Calculated properties

We ran r²SCAN+rVV10 on brookite TiO2(100) (Pbca, free-standing slab, 6 cation layers) (indexed on a 9.2 × 5.4 × 5.1 Å cell, with 1 × (O added as a peroxide) on each face per 28 Å² cell) (remark: not checked against measurements; the k-mesh can miss a band edge) and found that its electron affinity (from the bulk band edge, mean of both faces) is 5.38 eV.
We ran hybrid DFT (HSE06) on a Fe-for-Ga substitution (Fe_Ga) in wurtzite GaN [P6_3mc] (charge -1, spin 2, about Cs symmetry, nucleus: N with 3 Ga at 1.90 to 1.91 Å and 1 Fe at 2.06 Å, 2.06 Å from the atom with the most spin) and found that its isotropic ¹⁴N hyperfine coupling a is 2.85 MHz, its axial ¹⁴N hyperfine coupling b (A∥ = a + 2b) is 0.54 MHz, its quadrupole coupling eQVzz/h of ¹⁴N is -1.32 MHz, its field-gradient asymmetry η is 0.14, its net spin on the atom (in its Voronoi cell) is 0.054 electrons and its net s spin on the atom (in its PAW sphere) is 0.004 electrons.
When tricarbonyl(trimethylenemethane)ruthenium adsorbed on a full inhibitor layer of acetylacetone (enol) (bound by Hacac + OH* → C5H7O2* + H2O; 3.3 per nm²), less one molecule per cell, on amorphous HfO2 with 6.7 OH per 100 Å² of surface (1.19 nm² cell, gas at 10 Pa) is calculated with transition-state theory on optB88-vdW//r²SCAN+rVV10 (remark: not checked against measurements; one patch of a glass that a learned potential made; with estimated vibrations), the log10 of the equilibrium fractional coverage by the intact molecule, ignoring reactions (250 °C) is -8.1.
We ran PBEsol with a finer k-mesh on r²SCAN+rVV10 geometries on a shorted capacitor of polar (Pca21) HfO2 (001) between N-ended VN(111) electrodes (8 cation planes thick, rock-salt VN strained to fit the film, abrupt single-domain model, polarization counted from cubic fluorite) (remark: the same calculation in HSE06 missed its lab check; an electrode reconstructed) and found that its electron barrier (interface that the polarization points away from) is 2.24 eV, its electron barrier (interface that the polarization points toward) is 3.69 eV, its hole barrier (interface that the polarization points away from) is 2.25 eV and its hole barrier (interface that the polarization points toward) is 0.80 eV.
We ran HISS + transition-state theory with a kT/h prefactor on a regular Si-O bond near the interface of Al2O3 on Si(001) (0.0 Å into the Si from interface 1, the upper (001) face of Si against Al2O3, total charge 0, reaction: Si-O + H2O → Si-OH + H-O) (remark: one path at one site in one model; the bonds that change differ from those named; not checked against measurements) and found that its log10 of the zero-point-corrected forward rate per second (at 125 °C) is -15.3, its log10 of the zero-point-corrected forward rate per second (at 400 °C) is -3.5, its log10 of the zero-point-corrected reverse rate per second (at 125 °C) is 0.7 and its log10 of the zero-point-corrected reverse rate per second (at 400 °C) is 5.9.
We ran DFT (PBEsol) on wurtzite AlN with Dy on 4.17% of the cation sites (stress-free, one quasi-random Al46Dy2N48 cell, single domain) (remark: not checked against measurements) and found that its piezoelectric constant e33 is 1.64 C/m², its piezoelectric constant e31 is -0.65 C/m², its piezoelectric constant e15 is -0.36 C/m² and its piezoelectric constant e31,f of a clamped film is -1.20 C/m².
When the gas-phase oxidative addition of NH3 to Ru(tmm)(CO)2 to give RuH(NH2)(tmm)(CO)2 (tmm: trimethylenemethane) is calculated with CCSD(T)//ωB97X-D3(BJ) (remark: the same calculation in ωB97M-V missed its lab check on activation energies; its basis overbinds saddles with such heavy atoms, so the barrier is probably too low), the activation enthalpy at 298 K (from separated reactants, singlet path) is 78.5 kJ/mol.
When an O atom (bonded to 1 In and 3 Zn at 1.98 to 2.17 Å) in a-InGaZnO (In:Ga:Zn = 3:1:1) (defect-free, quenched sample 4) is calculated with r²SCAN with semicore states (remark: such values missed their lab check; a learned potential made the glass), the quadrupole coupling C_Q of ¹⁷O is 2.26 MHz.